| compound | symmetry | functional | energy relative to the zinc blende structure [meV/atom] |
|---|---|---|---|
| aluminum antimonide | Cmcm | PET-OMAD-S (machine-learned potential) | 160.9 |